Q: What does r²SCAN give for N trapped at a vacancy in Pd (space group Fm-3m) (N next to 5 Pd) (remark: run without spin, though r2SCAN would give the crystal moments)?
A: The minimum N-Pd distance is 1.94 Å, the offset of the nitrogen atom from the closest occupied palladium site (perfect-crystal position) is 1.86 Å and the shortest N–V_Pd distance is 2.1 Å.